First-principles data

| compound | method | remark | n-type Schottky barrier [eV] | p-type Schottky barrier [eV] |
|---|---|---|---|---|
| Fm-3m HfN(100) on I4/mmm Cs2HgO2(001) | r²SCAN+rVV10 with HSE06 band edges | this method failed a lab check: a barrier's change between two metals on one substrate | 2.72 | 0.685 |
| chalcopyrite MgGeP$_{2}$(110) covered by rhombohedral Bi(0001) | r²SCAN+rVV10 with HSE06 band edges | this method failed a lab check: a barrier's change between two metals on one substrate | 1.04 | 1.05 |